Computed values

Tl2As2HfS6 (P-3) / optB88-vdW / hole conductivity effective mass (directional harmonic mean): 0.582 m0
orthorhombic Ti-Ta-Nb-Ru compound TiTaNb2Ru4 (Amm2), P = 6 GPa / r2SCAN meta-GGA / a-axis length: 4.303 angstrom / b: 6.538 angstrom / c-axis length: 8.595 angstrom / ρ: 11.25 g/cm³ / avg. NN distance rNN: 2.655 angstrom / d_min(Ta–first shell): 2.657 angstrom
monoclinic Ga4P2SbAs (Cm) / PW91 (remark: doubtful: the gap is so narrow that the bands may be crossed or inverted) / calculated minimum direct band gap: 0.135 eV
cubic Ni-Ti compound NiTi2 (Fm-3m) / r2SCAN meta-GGA / density of states N(E) averaged over approximately EF ± 0.2 eV: 1.589 states/eV per atom